BiF<sub>5</sub> [I4/m], point defect V<sub>F</sub> (q = 0) (1-fold site), supercell of 24 atoms | PBE+D3(BJ) | total spin magnetic moment of the cell: 1 Bohr magnetons | largest on-site spin moment: 0.266 Bohr magnetons
MnAu<sub>4</sub> [I4/m] | PBEsol | magnetization M: 0.81 μB per atom [expt.: saturation moment per atom = 0.83 μB (macroscopic magnetization)]
MgGe<sub>2</sub>O<sub>5</sub> [Pc] | SevenNet-0 (machine-learned potential) | formation energy: -1.91 eV per atom
TaAsO<sub>5</sub> [P4/nmm], point defect V<sub>O</sub> (q = 0) (next to 2 Ta), supercell of 28 atoms | PBE (remark: doubtful: the moment doesn't fit the electron count, so bands are partly filled on this k-mesh) | calculated widest band gap in the vicinity of the Fermi level: 2.659 eV | calculated energy gap between occupied and unoccupied states: 0.000 eV
ZrTiSi<sub>4</sub> [Amm2], point defect V<sub>Si</sub> (q = 0) (site 2 of 4), supercell of 30 atoms | r2SCAN | DOS within ~0.4 eV of E<sub>F</sub>: 0.274 states/eV per atom
In<sub>2</sub>Al<sub>2</sub>S<sub>5</sub>O [C2], (1 0 0) surface plane, 4.5 Å thick film | r2SCAN | calculated VBM–CBM gap: 1.09 eV
HfZrSnSe<sub>2</sub>S<sub>4</sub>, two-dimensional structure | PET-OMat-S (machine-learned potential) | mixing energy relative to isostructural HfZrSnSe<sub>6</sub> and HfZrSnS<sub>6</sub> sheets: -0.609 meV atom⁻¹
ThRu<sub>2</sub> [I4<sub>1</sub>/amd], point defect Fe<sub>Ru</sub>, biaxial ε<sub>∥</sub> = +1% on (001), doping level 1/16 | PBEsol | a-axis lattice constant: 5.406 angstrom | c lattice constant: 7.395 angstrom | average bond length at the dopant site (6 nearest neighbors): 2.586 angstrom | volume change per atom: -0.569 %
MgSnSSe [R3m] | LDA | volume per atom: 21.6 Å³ per atom
SnGe [R-3m] | PBE (remark: doubtful) | DOS within ~0.2 eV of E<sub>F</sub>: 0.062 states/eV per atom
Si2GeO6 [C2] | r2SCAN | volume per atom: 12.9 Å³ per atom
MoS2, sheet | HSE03 | VBM depth below vacuum: 6.25 eV
Hf<sub>3</sub>TiAuZn [Cm] | PBEsol | average distance from Hf to its 12 nearest neighbors: 3.028 angstrom | average distance from Ti to its 12 nearest neighbors: 2.953 angstrom
emplectite CuBiS<sub>2</sub> | PBEsol | calculated E<sub>g</sub>^dir: 0.643 eV [expt.: band gap = 1.65 eV (approximate value)]
Ta2Ga3 [P4/m], Hg substituting for Ga (next to 4 Ga and 8 Ta), 1 in 18 | PBE | a-axis lattice constant: 6.354 angstrom | c lattice constant: 4.142 angstrom | average bond length at the dopant site (12 nearest neighbors): 2.933 angstrom | volume change per atom: 0.931 %
Li<sub>2</sub>ZrMoO<sub>6</sub> [R3], point defect W<sub>Mo</sub>, substituted fraction x = 1/4 | PBE0@PBE | calculated widest band gap in the vicinity of the Fermi level: 5.707 eV | calculated energy gap between occupied and unoccupied states: 5.707 eV